Relaxed structures from a DFT study of these cases:
- a layer of atomic N on the Cu(100) surface; 5.1 N atoms/nm²
- subsurface interstitial N under the Cu(100) surface
- inward diffusion of N at the Cu(100) surface
- outward diffusion of N at the Cu(100) surface
- the transition state for diffusion of N into the Cu(100) surface

They can include metastable forms, forms that only their symmetry keeps from distorting, and reference structures, such as a clean host or a free molecule. Many lattices were held, and may come from another functional. Learned potentials proposed many of the starting structures, and made any amorphous part.

A slab (63 Cu and 3 N atoms), relaxed in rev-vdW-DF2 with the first 18 atoms held:
66
Lattice="7.6515 0 0 0 7.6515 0 0 0 24.3" pbc="T T F"
Cu 1.275 1.275 5.5
Cu 3.826 1.275 5.5
Cu 6.376 1.275 5.5
Cu 1.275 3.826 5.5
Cu 3.826 3.826 5.5
Cu 6.376 3.826 5.5
Cu 1.275 6.376 5.5
Cu 3.826 6.376 5.5
Cu 6.376 6.376 5.5
Cu 0 0 7.303
Cu 2.55 0 7.303
Cu 5.101 0 7.303
Cu 0 2.55 7.303
Cu 2.55 2.55 7.303
Cu 5.101 2.55 7.303
Cu 0 5.101 7.303
Cu 2.55 5.101 7.303
Cu 5.101 5.101 7.303
Cu 1.284 1.274 9.114
Cu 3.826 1.277 9.107
Cu 6.382 1.27 9.114
Cu 1.271 3.821 9.119
Cu 3.822 3.826 9.112
Cu 6.372 3.822 9.121
Cu 1.275 6.376 9.115
Cu 3.824 6.382 9.115
Cu 6.373 6.369 9.117
Cu 2.57 0.016 10.925
Cu 5.111 0.005 10.929
Cu 0.013 2.517 10.921
Cu 5.095 2.533 10.911
Cu 2.56 2.555 10.934
Cu 2.541 5.107 10.919
Cu 5.068 5.113 10.917
Cu 7.63 5.087 10.93
Cu 0.013 7.638 10.926
Cu 3.887 1.31 12.745
Cu 1.257 3.807 12.725
Cu 6.308 3.754 12.657
Cu 1.285 6.365 12.677
Cu 6.317 6.363 12.731
Cu 6.463 1.21 12.779
Cu 1.349 1.254 12.786
Cu 3.785 3.9 12.752
Cu 3.802 6.436 12.806
Cu 7.422 4.925 14.349
Cu 5.143 2.527 14.476
Cu 0.062 2.43 14.615
Cu 2.577 2.727 14.552
Cu 4.895 5.103 14.65
Cu 0.212 7.49 14.579
Cu 5.299 0 14.688
Cu 2.784 0.224 14.663
Cu 2.377 5.352 14.673
N 0.659 5.824 15.822
Cu 0.985 3.99 16.349
Cu 6.893 1.131 16.469
Cu 6.119 3.475 16.484
Cu 3.485 3.885 16.531
Cu 6.541 6.081 16.461
Cu 4.41 1.5 16.554
Cu 1.855 1.859 16.723
N 4.988 5.014 16.74
Cu 1.605 7.069 16.754
Cu 4.076 6.625 16.888
N 3.017 0.474 17.307

A slab (63 Cu and 3 N atoms), relaxed in rev-vdW-DF2 with the first 18 atoms held:
66
Lattice="7.6515 0 0 0 7.6515 0 0 0 24.3" pbc="T T F"
Cu 1.275 1.275 5.5
Cu 3.826 1.275 5.5
Cu 6.376 1.275 5.5
Cu 1.275 3.826 5.5
Cu 3.826 3.826 5.5
Cu 6.376 3.826 5.5
Cu 1.275 6.376 5.5
Cu 3.826 6.376 5.5
Cu 6.376 6.376 5.5
Cu 0 0 7.303
Cu 2.55 0 7.303
Cu 5.101 0 7.303
Cu 0 2.55 7.303
Cu 2.55 2.55 7.303
Cu 5.101 2.55 7.303
Cu 0 5.101 7.303
Cu 2.55 5.101 7.303
Cu 5.101 5.101 7.303
Cu 1.273 1.278 9.117
Cu 3.829 1.281 9.115
Cu 6.376 1.277 9.115
Cu 1.274 3.825 9.115
Cu 3.824 3.826 9.118
Cu 6.376 3.826 9.115
Cu 1.269 6.373 9.115
Cu 3.828 6.374 9.114
Cu 6.376 6.378 9.118
Cu 2.548 0.001 10.877
Cu 5.122 0.004 10.93
Cu 7.629 0.006 10.941
Cu 2.546 2.571 10.94
Cu 5.111 2.567 10.932
Cu 7.64 2.562 10.928
Cu 2.547 5.079 10.93
Cu 5.111 5.092 10.929
Cu 7.635 5.093 10.933
Cu 6.378 1.303 12.782
Cu 1.192 1.362 12.8
Cu 3.916 1.368 12.784
Cu 1.25 3.826 12.781
Cu 3.832 3.83 12.786
Cu 6.365 3.84 12.786
Cu 1.186 6.287 12.784
Cu 3.912 6.289 12.78
Cu 6.372 6.373 12.787
N 2.557 7.648 12.86
Cu 5.115 0.012 14.637
Cu 7.606 0.003 14.643
Cu 2.551 2.599 14.643
Cu 5.106 2.577 14.642
Cu 7.629 2.578 14.638
Cu 2.54 5.091 14.638
Cu 5.095 5.109 14.638
Cu 7.625 5.103 14.642
Cu 2.544 0.009 14.761
Cu 6.363 1.292 16.389
Cu 1.265 3.851 16.389
Cu 1.164 1.398 16.514
Cu 3.869 1.362 16.464
Cu 3.796 3.809 16.453
Cu 6.437 3.771 16.509
Cu 1.186 6.346 16.464
Cu 6.388 6.411 16.452
Cu 3.816 6.38 16.729
N 2.497 0.06 16.766
N 5.126 5.076 16.951

A slab (63 Cu and 3 N atoms), relaxed in rev-vdW-DF2 with the first 18 atoms held:
66
Lattice="7.6515 0 0 0 7.6515 0 0 0 24.3" pbc="T T F"
Cu 1.275 1.275 5.5
Cu 3.826 1.275 5.5
Cu 6.376 1.275 5.5
Cu 1.275 3.826 5.5
Cu 3.826 3.826 5.5
Cu 6.376 3.826 5.5
Cu 1.275 6.376 5.5
Cu 3.826 6.376 5.5
Cu 6.376 6.376 5.5
Cu 0 0 7.303
Cu 2.55 0 7.303
Cu 5.101 0 7.303
Cu 0 2.55 7.303
Cu 2.55 2.55 7.303
Cu 5.101 2.55 7.303
Cu 0 5.101 7.303
Cu 2.55 5.101 7.303
Cu 5.101 5.101 7.303
Cu 1.275 1.278 9.118
Cu 3.823 1.276 9.115
Cu 6.377 1.275 9.111
Cu 1.276 3.82 9.117
Cu 3.825 3.826 9.114
Cu 6.377 3.825 9.116
Cu 1.275 6.377 9.119
Cu 3.83 6.376 9.12
Cu 6.373 6.376 9.118
Cu 2.555 0.003 10.93
Cu 5.104 0.005 10.928
Cu 7.645 0.005 10.931
Cu 2.554 2.549 10.935
Cu 7.649 2.548 10.924
Cu 5.101 2.55 10.927
Cu 2.555 5.094 10.926
Cu 5.103 5.101 10.931
Cu 7.643 5.095 10.931
Cu 1.273 3.791 12.743
Cu 1.273 6.37 12.678
Cu 3.855 6.376 12.747
Cu 1.272 1.294 12.754
Cu 3.841 1.289 12.756
Cu 6.364 1.291 12.752
Cu 3.847 3.819 12.752
Cu 6.363 3.81 12.758
Cu 6.353 6.379 12.757
Cu 5.091 0.032 14.605
Cu 2.626 0.057 14.565
Cu 7.572 0.063 14.595
Cu 2.568 2.536 14.6
Cu 7.645 2.523 14.621
Cu 5.094 2.573 14.612
Cu 2.643 4.998 14.583
Cu 7.578 4.984 14.6
Cu 5.106 5.136 14.616
N 1.267 6.331 14.642
Cu 3.803 1.328 16.433
Cu 6.339 1.319 16.384
Cu 1.311 3.757 16.385
Cu 3.838 3.811 16.436
Cu 1.194 1.311 16.543
Cu 6.478 3.783 16.505
Cu 6.433 6.468 16.459
Cu 1.306 6.35 16.609
N 5.175 5.112 16.855
Cu 3.877 6.446 16.897
N 2.543 0.083 17.117
